HSE gives the (110) surface of ordered Mg0.8Zn0.2Rh (P4/mmm, tetragonal) (film thickness 6.5 Å) an E_vac − EF of 4.4 eV.

GGA-PBEsol gives a (100)-oriented film of CaIr2GaSi (~8 Å thick, indexed on the ordered crystal's axes) an E_vac − EF of 4.2 eV.